First-principles data

Compound & Space group & Case & Functional & Remark & Result & lab value \\
\hline
cadmium zinc oxide CdZn₂O₃ & Cmc2₁ & neutral vacancy on the oxygen sublattice (VO) (site 2 of 3), 24-atom cell, from the pure elements & DFT (PBEsol) & - & defect formation energy 3.0 eV & - \\
theta-Al₂O₃ & C2/m & (100) slab, 17.0 Å film & DFT-LDA & - & electron affinity 2.6 eV & Al2O3 (phase not stated): electron affinity 1.35 eV \\
L10 FeNi & - & - & rSCAN & doubtful: it includes the strain energy of another functional's geometry & energy of mixing from Fe and Ni in the Fm-3m structure -297.9 meV/atom & - \\
Cs₄CdAsP & R3m & (112̄0) slab, 9.3 Å film & HSE06@PBE & - & electron affinity 1.9 eV & - \\
strontium titanium tantalum oxide Sr₂TiTaO₆ & P4/mmm & neutral vacancy on the oxygen sublattice (VO) (next to 1 Ta and 1 Ti), 30-atom cell & DFT (PBE) & - & density of states within about 0.4 eV of the Fermi level 0.286 states/eV per atom & - \\
zirconium oxide ZrO₂ & P4₂/nmc & (100) slab, 3.6 Å film & WC & doubtful: it includes the strain energy of another functional's geometry & surface energy 1.0 J/m² & ZrO2 (tetragonal, P42/nmc): mean surface energy 0.9 J/m² (nanostructure, surface enthalpy, nanocrystalline samples, area from XRD crystallite size, oxide melt solution calorimetry) \\
Cs2FI & P4/mbm & - & DFT (PBE) & - & lattice constant a 8.996 Å; lattice constant c 4.270 Å; density 3.956 g/cm³; mean distance to the nearest neighbour 3.196 Å; mean distance from F to its 4 nearest neighbours 2.924 Å & - \\
magnesium cadmium zinc oxide MgCdZnO₃ & P3m1 & - & r2SCAN meta-GGA & - & calculated band gap 1.6 eV & - \\
intermetallic PdAuSn₈ & C222 & (010) slab, 17.7 Å film & DFT (PBE) & - & mean distance to the nearest neighbour 2.816 Å; distance between the film's outermost nuclei 14.52 Å; shortest distance between two atoms 2.769 Å & - \\
CuGaSTe & Pm & two-dimensional crystal, 1 layer & PBE+D3(BJ) & doubtful & work function 4.8 eV & - \\
intermetallic YPtGa₃ & I4̄m2 & neutral vacancy on the gallium sublattice (VGa) (4-fold site), 25-atom cell & r2SCAN meta-GGA & - & density of states within about 0.4 eV of the Fermi level 0.435 states/eV per atom & - \\
gallium selenide GaSe & P1̄ & - & PBE+D3(BJ) & - & lattice constant a 3.821 Å; lattice constant b 5.055 Å; lattice constant c 5.524 Å; density 5.166 g/cm³; mean distance to the nearest neighbour 2.488 Å; mean distance from Ga to its 4 nearest neighbours 2.500 Å & GaSe (phase not stated): density 5.03 g/cm³ (298 K) \\
lanthanum aluminum germanide LaAlGe & I4₁md & (110) slab, 7.7 Å film & DFT-LDA & - & density of states within about 0.2 eV of the Fermi level 0.514 states/eV per atom & - \\
ordered In₀.₅Ga₀.₅N & R3̄m & (010) slab, 7.9 Å film & DFT (PBE) & - & surface energy 1.4 J/m² & - \\
δ-H₄NBr & - & (110) slab, 5.6 Å film & PBE+D3(BJ) & doubtful: it includes the strain energy of another functional's geometry & surface energy 0.3 J/m² & - \\
C54-TiSi₂ & - & substitutional niobium on the titanium site (NbTi), 8.33% Nb & vdW-DF-cx & - & density of states within about 0.4 eV of the Fermi level 0.339 states/eV per atom & - \\
ordered RuGe₀.₅Si₀.₅ & P2₁ & (001) slab, 9.7 Å film & DFT-LDA & doubtful: it includes the strain energy of another functional's geometry & surface energy 2.6 J/m² & - \\
TiVCN & P4/mmm & (110) slab, 4.1 Å film & r2SCAN meta-GGA & - & density of states within about 0.2 eV of the Fermi level 0.512 states/eV per atom & - \\
Ge3C & P-4m2 & neutral Ge vacancy (next to 2 C and 2 Ge), 32-atom cell & RPBE & - & density of states within about 0.4 eV of the Fermi level 0.243 states/eV per atom & - \\
K2ReI4Cl2 & I4/mmm & - & RPBE & doubtful: it includes the strain energy of another functional's geometry & energy of formation -1.0 eV per atom & - \\
hcp Hf & P6₃/mmc & (101̄0) slab, 21.9 Å film & rev-vdW-DF2 & - & density of states within about 0.2 eV of the Fermi level 1.022 states/eV per atom & - \\
Hf4ZrN5 & Immm & O substituting for N (site 3 of 3), 10% O & rSCAN & - & density of states within about 0.4 eV of the Fermi level 0.302 states/eV per atom & - \\
wurtzite ZnTe & - & (112̄0) slab, 6.4 Å film & HSE06@PBE & - & ionization potential 5.9 eV & ZnTe (cubic): ionisation energy 5.76 eV (298 K, photoelectric threshold) \\
ordered Cd₀.₅Zn₀.₅In₂O₄ & F4̄3m & neutral oxygen self-interstitial (Oᵢ), 28-atom cell & DFT (PBEsol) & - & largest shift of a host atom 0.720 Å & - \\